formula & case & method & remark & forward barrier E_a,fwd, referenced to the adsorbed reactant [eV] \\
\hline
elementary step BH3(ad) → BH2(ad) + H(ad) on acac-modified Mo(110) (ligand density 2.3 nm⁻²) & 1.75 nm² cell, acac: acetylacetonate & RPBE//rev-vdW-DF2 & the layer has a lower arrangement that the search missed; the barrier may be too high, as the path starts above the reactants' lowest state & 0.45 \\
reaction Co(CH2CHCH2)(CO)3* → Co(CO)3* + CH2CHCH2* on Co/Si-terminated CoSi(100) precovered with 15.4 H per nm² & 1.56 nm² cell & r²SCAN+rVV10//rev-vdW-DF2 & the same calculation in rev-vdW-DF2 missed its lab check on clean surfaces' barriers; an adsorbed state may be short-lived; DFT didn't follow the whole path; the slab's lower magnetic state isn't used & 0.74 \\